## bare TiN(100) versus amorphous SiO2 with 4.1 OH per nm², initial uptake of (2,4-dimethylpentadienyl)(ethylcyclopentadienyl)ruthenium after the inhibitor (dimethylamino)trimethylsilane (100 Pa; a full layer wherever it stays), precursor at 10 Pa
transition-state theory on optB88-vdW//r²SCAN+rVV10 (no better than guessing on published processes) results
remark: r2SCAN+rVV10 missed its lab check on sticking probabilities; first steps on ideal surfaces, not a film's selectivity; one patch of a glass that a learned potential made; the limits are for a further step that takes 1 s or no time; the slab has a lower form; this approach missed its lab check on selectivity; uptake on SiO2 is rough; uptake on TiN(100) may be too high
lower bound of log10 of the TiN(100)-to-SiO₂ uptake-rate ratio at 250 °C: 16.2
log10 of the TiN(100)/SiO₂ uptake rate ratio, upper limit, at 250 °C: 18.0